[HSE06] C dangling bond (backed by three C, a C on a Si site of the top layer) with added SH near the interface of SiO2 on the polar faces of 4H-SiC (model 4), 1.1 Å into the 4H-SiC from interface 1, the Si face, (0001), of 4H-SiC against SiO2 (remark: one site in one model; its depth differs with its charge): spin-only total magnetic moment of the supercell, charge state +1 = 1 μ_B, largest atomic Hirshfeld spin population, on S, charge state +1 = 0.66 μ_B